{"formula": "BaRh₃B₂ (barium rhodium boride)", "sg": "#191", "xc": "GGA-PBEsol", "basal-plane ρλ [10⁻¹⁶ Ω m²]": 24.23, "ρ0 × λ (∥ c) [10⁻¹⁶ Ω m²]": 14.13, "VRH Poisson's ratio": 0.279, "longitudinal sound speed in the polycrystalline material [km/s]": 5.916, "polycrystalline shear wave velocity [km/s]": 3.276, "Debye temperature (elastic) [K]": 453.6}
{"formula": "Nb-Au-Ag compound NbAu₂Ag", "sg": "#123", "xc": "r²SCAN", "basal-plane ρλ [10⁻¹⁶ Ω m²]": 7.563, "ρ0 × λ (∥ c) [10⁻¹⁶ Ω m²]": 13.80}
{"formula": "Y-Ga compound Y₃Ga", "sg": "#123", "xc": "GGA-PBEsol", "basal-plane ρλ [10⁻¹⁶ Ω m²]": 15.80, "ρ0 × λ (∥ c) [10⁻¹⁶ Ω m²]": 11.40}
{"formula": "Ni-Ag compound NiAg₃", "sg": "#123", "xc": "LDA", "basal-plane ρλ [10⁻¹⁶ Ω m²]": 9.072, "ρ0 × λ (∥ c) [10⁻¹⁶ Ω m²]": 10.19}
{"formula": "In-Ga-Zn compound InGa₂Zn", "sg": "#166", "case": "on the lattice of InGa2Al", "xc": "GGA-PBEsol", "basal-plane ρλ [10⁻¹⁶ Ω m²]": 6.370, "ρ0 × λ (∥ c) [10⁻¹⁶ Ω m²]": 6.465}
{"formula": "Lu-Y-Cu compound LuY₂Cu", "sg": "#123", "case": "on the lattice of LaY2Cu", "xc": "r²SCAN", "basal-plane ρλ [10⁻¹⁶ Ω m²]": 13.03, "ρ0 × λ (∥ c) [10⁻¹⁶ Ω m²]": 35.71}
{"formula": "Ag3Te2", "sg": "P4mm", "xc": "GGA-PBEsol", "basal-plane ρλ [10⁻¹⁶ Ω m²]": 20.64, "ρ0 × λ (∥ c) [10⁻¹⁶ Ω m²]": 26.40, "VRH Poisson's ratio": 0.394, "longitudinal sound speed in the polycrystalline material [km/s]": 2.986, "polycrystalline shear wave velocity [km/s]": 1.249, "Debye temperature (elastic) [K]": 146.4}
{"formula": "La-Sc-Al compound LaScAl₂", "sg": "#123", "xc": "r²SCAN", "basal-plane ρλ [10⁻¹⁶ Ω m²]": 17.17, "ρ0 × λ (∥ c) [10⁻¹⁶ Ω m²]": 22.38}
{"formula": "WP", "sg": "P63/mmc", "case": "started as NiAs type", "xc": "r²SCAN", "basal-plane ρλ [10⁻¹⁶ Ω m²]": 13.47, "ρ0 × λ (∥ c) [10⁻¹⁶ Ω m²]": 7.130, "total-energy difference E − E_Pnma [meV per atom]": 46.55}
{"formula": "Pd-Rh compound PdRh₃", "sg": "#123", "xc": "r²SCAN", "basal-plane ρλ [10⁻¹⁶ Ω m²]": 4.120, "ρ0 × λ (∥ c) [10⁻¹⁶ Ω m²]": 5.517}
{"formula": "V-W-Al compound VWAl", "sg": "#107", "xc": "SOGGA", "basal-plane ρλ [10⁻¹⁶ Ω m²]": 17.56, "ρ0 × λ (∥ c) [10⁻¹⁶ Ω m²]": 12.89}
{"formula": "beta-Ge₂Mo", "sg": "#139", "xc": "r²SCAN", "basal-plane ρλ [10⁻¹⁶ Ω m²]": 65.52, "ρ0 × λ (∥ c) [10⁻¹⁶ Ω m²]": 46.17}
{"formula": "NbVN", "sg": "P4/nmm", "xc": "GGA-PBEsol", "basal-plane ρλ [10⁻¹⁶ Ω m²]": 7.541, "ρ0 × λ (∥ c) [10⁻¹⁶ Ω m²]": 15.09, "VRH Poisson's ratio": 0.263, "longitudinal sound speed in the polycrystalline material [km/s]": 8.058, "polycrystalline shear wave velocity [km/s]": 4.568, "Debye temperature (elastic) [K]": 671.6}
{"formula": "AgZrSe₂ (silver zirconium selenide)", "sg": "#164", "xc": "r²SCAN", "basal-plane ρλ [10⁻¹⁶ Ω m²]": 13.06, "ρ0 × λ (∥ c) [10⁻¹⁶ Ω m²]": 108.4}
{"formula": "Nb-Au-Al compound NbAuAl", "sg": "#187", "case": "on the lattice of HfAuAl", "xc": "GGA-PBEsol", "basal-plane ρλ [10⁻¹⁶ Ω m²]": 20.61, "ρ0 × λ (∥ c) [10⁻¹⁶ Ω m²]": 18.91}
{"formula": "Ba2CaAu", "sg": "P4/mmm", "case": "on the lattice of Ba2SrAu", "xc": "GGA-PBEsol", "basal-plane ρλ [10⁻¹⁶ Ω m²]": 19.16, "ρ0 × λ (∥ c) [10⁻¹⁶ Ω m²]": 23.33}
{"formula": "Rh-Cu compound RhCu₂", "sg": "#164", "xc": "vdW-DF-C09", "basal-plane ρλ [10⁻¹⁶ Ω m²]": 6.765, "ρ0 × λ (∥ c) [10⁻¹⁶ Ω m²]": 7.986}
{"formula": "HfRu₂Si₂ (hafnium ruthenium silicide)", "sg": "#139", "xc": "GGA-PBEsol", "basal-plane ρλ [10⁻¹⁶ Ω m²]": 15.73, "ρ0 × λ (∥ c) [10⁻¹⁶ Ω m²]": 10.19, "VRH Poisson's ratio": 0.325, "longitudinal sound speed in the polycrystalline material [km/s]": 5.797, "polycrystalline shear wave velocity [km/s]": 2.954, "Debye temperature (elastic) [K]": 398.2}
{"formula": "W2SiP", "sg": "P4mm", "xc": "r²SCAN", "basal-plane ρλ [10⁻¹⁶ Ω m²]": 13.61, "ρ0 × λ (∥ c) [10⁻¹⁶ Ω m²]": 13.50}
{"formula": "Zr-Mg compound Zr₂Mg", "sg": "#139", "xc": "GGA-PBEsol", "basal-plane ρλ [10⁻¹⁶ Ω m²]": 12.76, "ρ0 × λ (∥ c) [10⁻¹⁶ Ω m²]": 21.77}
{"formula": "NbCo₂B₂ (niobium cobalt boride)", "sg": "#139", "xc": "GGA-PBEsol", "basal-plane ρλ [10⁻¹⁶ Ω m²]": 9.234, "ρ0 × λ (∥ c) [10⁻¹⁶ Ω m²]": 5.002, "VRH Poisson's ratio": 0.243, "longitudinal sound speed in the polycrystalline material [km/s]": 8.247, "polycrystalline shear wave velocity [km/s]": 4.805, "Debye temperature (elastic) [K]": 750.7}
{"formula": "ZrVMo", "sg": "P3m1", "case": "on the lattice of ZrNbMo", "xc": "r²SCAN", "basal-plane ρλ [10⁻¹⁶ Ω m²]": 12.78, "ρ0 × λ (∥ c) [10⁻¹⁶ Ω m²]": 6.333}
{"formula": "La3ZnIn2", "sg": "P4/mmm", "xc": "r²SCAN", "basal-plane ρλ [10⁻¹⁶ Ω m²]": 24.17, "ρ0 × λ (∥ c) [10⁻¹⁶ Ω m²]": 22.44, "VRH Poisson's ratio": 0.282, "longitudinal sound speed in the polycrystalline material [km/s]": 3.522, "polycrystalline shear wave velocity [km/s]": 1.942, "Debye temperature (elastic) [K]": 208.6}
{"formula": "Sc-Hf-Cu compound Sc₂HfCu₂", "sg": "#164", "case": "on the lattice of Sc2HfIr2", "xc": "GGA-PBEsol", "remark": "doubtful: two programs disagree under PBEsol", "basal-plane ρλ [10⁻¹⁶ Ω m²]": 16.09}